Simulation summary

trigonal Co2RuSi6 [P-3m1, #164], uniaxial strain ∥ [0001]: -3%
functional: PBEsol
mean density of states in a window of roughly ±0.2 eV centred on E_F: 0.388 states/eV per atom
energy relative to the unstrained structure: 7.492 meV per atom
uniaxial stress σ (positive in tension): -6.222 GPa